{"compound": "RbAg4Cu3F12", "space_group": "Im-3", "method": "r2SCAN+U", "shortest Cu–F distance [Å]": 1.89, "shortest Ag–F distance [Å]": 2.35, "shortest Rb–F distance [Å]": 3.11}